Computed values

Crystal & Space group & Theory & net spin moment [μB/atom] \\
\hline
KUAu$_{2}$Sb$_{2}$ & P-3m1 & r2SCAN+rVV10 & 0.00 \\
Rb$_{2}$Ag$_{2}$VTe$_{4}$ & C222 & r2SCAN+rVV10 & 0.11 \\
Mg$_{8}$Mn & I4/mmm & r2SCAN & 0.46 \\
AgNiTiS$_{3}$ & P2$_{1}$/m & r2SCAN & 0.13 \\
Ni$_{7}$GaB$_{2}$ & I4/mmm & r2SCAN & 0.04 \\
ZrCo$_{2}$Zn & Fm-3m & r2SCAN & 0.00 \\
Sr$_{2}$Cu(BO$_{3}$)$_{2}$ & C2/m & r2SCAN & 0.00 \\
Ca$_{2}$Os$_{2}$O$_{7}$ & C2 & r2SCAN & 0.00 \\
MnInCrS$_{4}$ & Imma & r2SCAN & 0.00 \\
Mg$_{2}$FeIrAs$_{2}$ & P-1 & r2SCAN & 0.00 \\
C8H10Mn3N8O10 & P21/c & r2SCAN+rVV10 & 0.00 \\
LuCrO$_{4}$ & I4$_{1}$22 & r2SCAN+U & 0.17 \\
RaCuTe2O7 & Ama2 & r2SCAN+U & 0.00 \\
Sr$_{2}$CrO$_{4}$ & P2$_{1}$/c & r2SCAN+U & 0.00 \\
CoRh$_{2}$TiO$_{6}$ & R3 & r2SCAN+U & 0.30 \\
ordered Ba$_{3}$In$_{0.5}$Al$_{0.5}$ & I4/mmm & r2SCAN & 0.00 \\
BaNiRuO$_{6}$ & C2 & r2SCAN+U & 0.00 \\
EuPdIn$_{4}$ & Cmcm & r2SCAN & 0.00 \\
Ca12P5N2 & C2/m & r2SCAN+rVV10 & 0.15 \\
ZrNi4In & F-43m & r2SCAN & 0.04 \\
Rb$_{3}$Mg$_{2}$NpS$_{6}$ & C2/m & r2SCAN+rVV10 & 0.00 \\
AgNiF$_{3}$ & Cmcm & r2SCAN+U & 0.00 \\
Ba$_{2}$ThTcO$_{6}$ & Fm-3m & r2SCAN & 0.00 \\
Ti8MoSb2 & Immm & r2SCAN & 0.00 \\